At the r2SCAN level, As_Ga near the Al2O3/As-terminated In0.5Ga0.5As(001) interface (2.3 Å inside the In0.5Ga0.5As from interface 1, where its top As-terminated (001) surface meets Al2O3) (remark: one site in one model; one charge is only metastable; the same calculation in HSE06 missed its lab check) shows a transition level above valence band of In0.5Ga0.5As (+2/+1) of -0.22 eV, a transition level above valence band of In0.5Ga0.5As (0/-1) of 0.99 eV, a transition level above valence band of In0.5Ga0.5As (0/-2) of 0.80 eV and a transition level above valence band of In0.5Ga0.5As (-1/-2) of 0.62 eV. At the r2SCAN level, a P vacancy near the interface of pseudomorphic In0.5Ga0.5As on InP(001) (8.2 Å into the InP from interface 1, at a site bonded to 4 In) (remark: one site in one model; one charge is only metastable; the same calculation in HSE06 missed its lab check) shows a transition level above valence band of In0.5Ga0.5As (+1/0) of 0.40 eV, a transition level above valence band of In0.5Ga0.5As (+1/-1) of 0.33 eV and a transition level above valence band of In0.5Ga0.5As (0/-1) of 0.26 eV.